Simulation summary

Within PBE, PdNiSn2 (Pmc21) (+3% uniaxial strain along [010]) is found to have a DOS near EF (about ±0.2 eV) of 0.292 states/eV per atom.
Within AM05, cubic ZrNi₃ (Pm3̄m, No. 221) (remark: doubtful: the average over energy may be far from the value at the Fermi level itself, and can even change the other way) is found to have a DOS near EF (about ±0.2 eV) of 1.201 states/eV per atom and a Fermi-surface average of vF of 1.156 10⁵ m/s.